Calculated properties

r2SCAN meta-GGA run on monoclinic SnCuPt3 [C2/c, monoclinic] finished: single-crystal elastic constant C44 = 52.6 GPa, single-crystal elastic constant C55 = 59.0 GPa, single-crystal elastic constant C66 = 60.2 GPa, single-crystal elastic constant C15 = 21.9 GPa, single-crystal elastic constant C25 = -26.9 GPa, single-crystal elastic constant C35 = 18.2 GPa
r2SCAN meta-GGA run on orthorhombic Rh6TiSc5 [Cmmm, orthorhombic] finished: single-crystal elastic constant C11 = 226 GPa, single-crystal elastic constant C12 = 109 GPa, single-crystal elastic constant C13 = 131 GPa, single-crystal elastic constant C22 = 224 GPa, single-crystal elastic constant C23 = 132 GPa, single-crystal elastic constant C33 = 211 GPa